{"formula": "α-cristobalite SiO2(101) with 4.9 single silanols per nm²", "case": "band of the O-H stretch of OH bonded to Hf and Si (one mode per cell) at the reacting site after the step O-H* + HfCp(NMe2)3 → O-Hf(NMe2)3* + CpH, 1.6 nm² cell", "xc": "r2SCAN+rVV10", "remark": "the product may have lower forms", "average bond length for the stretching mode [angstrom]": 0.968, "longitudinal Cartesian force constant between the bonded atoms [eV/Å²]": 47.1}